An H atom (neighbours Ga at 1.57 Å (which has 3 O), In at 2.06 Å (5 O); nearest O at 2.49 and 2.55 Å) at interstitial H (charge -1; as H on metal; nearest metals Ga at 1.6 Å, In at 2.1 Å, In at 2.7 Å, Zn at 3.3 Å and In at 3.4 Å) in InGaZnO$_{4}$ in the amorphous phase was studied in DFT-r2SCAN (remark: such values missed their lab check, which had only other elements; a learned potential made the glass; usually not the lowest form at this charge), where its ²H quadrupole coupling C_Q (eQV_zz/h) equals 0.083 MHz and its quadrupolar asymmetry equals 0.25.